DFT results

[hybrid DFT (HSE06)] one N atom replacing one O atom in a-InGaZnO4 at a reduced density of 5.24 g/cm³, site mean (remark: a learned potential made the glass; not checked against measurements, and a related check on crystals missed; the RPA puts such levels lower in energy): transition level below conduction band (+1/-1) = 1.07 eV